First-principles data

Hf2PS (space group P-6m2) / PBEsol / formation enthalpy: -1.4 eV per atom
Pd2IrLi3 (space group P-3m1) / r2SCAN / formation enthalpy: -0.3 eV per atom
AlZnBa2Ge2 (space group P-6m2) / PBE / formation enthalpy: -0.5 eV per atom
Zn4Se2I3Br (space group C2) / HSE06+D3 / formation enthalpy: -0.8 eV per atom